Q: What does DFT-r2SCAN give for monoclinic Ac2TeI4 (C2/m, monoclinic)?
A: The net magnetization is 0.00 μ_B/atom.

Task: estimate the DFT-r2SCAN result for triclinic Tb3AuO6 (P-1, triclinic) (remark: 4f moments left out).
Answer: net magnetization 0.00 μ_B/atom

Task: estimate the r2SCAN+rVV10 result for Cu4NbS4Cl (I-4).
Answer: net magnetization 0.00 μ_B/atom

Q: What does r2SCAN+U give for orthorhombic Cs2V2Br5F (Amm2, orthorhombic)?
A: The net magnetization is 0.00 μ_B/atom.

Q: What does HSEsol give for monoclinic BaCuScSe3 (C2/m, monoclinic)?
A: The net magnetization is 0.00 μ_B/atom.

Task: estimate the DFT-r2SCAN result for trigonal PbMg(TeO3)2 (P-3m1, trigonal).
Answer: net magnetization 0.00 μ_B/atom

Task: estimate the r2SCAN+U result for CrVMoO6 (P42nm).
Answer: net magnetization 0.56 μ_B/atom

Task: estimate the r2SCAN+U result for monoclinic Li2CuCo2O6 (C2/m, monoclinic).
Answer: net magnetization 0.00 μ_B/atom